DFT results

## polar o-phase (Pca21) HfO₂ (101) film with 12 layers of metal ions and vacuum on both sides, c as the polar axis, unpassivated
PBEsol on r²SCAN+rVV10 geometries results
remark: not checked against measurements; includes the effect of the field from its faces' net charge; it may have no barrier to the lower form; only metastable
excess energy per surface area (mean of both faces, relative to the crystal): 2.110 J/m²
energy relative to the bulk monoclinic (P21/c) phase: 459.4 meV per cation

## polar o-phase (Pca21) ZrO₂ (111) film with 2 layers of metal ions and vacuum on both sides, polar along c, unpassivated, lateral cell optimized, areas and face polarities as cut
r²SCAN on r²SCAN+rVV10 geometries results
remark: not checked against measurements; the film left that phase as it relaxed, and what it became depends on the search
excess energy per surface area (mean of both faces, relative to the crystal): 0.908 J/m²
energy relative to the bulk monoclinic (P21/c) phase: 698.0 meV per cation
vacuum level at the polarization's positive face minus that at its negative face: -0.35 eV

## polar o-phase (Pca21) Hf₀.₅Zr₀.₅O₂ (101) film with 8 layers of metal ions and vacuum on both sides, polar along c, alternating Hf/Zr cation planes, lateral lattice relaxed (areas as cut), bare surfaces named after the polarization direction as cut
one-shot HSE06 on r²SCAN+rVV10 orbitals and geometries results
remark: not checked against measurements; the film left that phase as it relaxed, and what it became depends on the search
excess energy per surface area (mean of both faces, relative to the crystal): 1.051 J/m²
energy relative to the bulk monoclinic (P21/c) phase: 367.8 meV per cation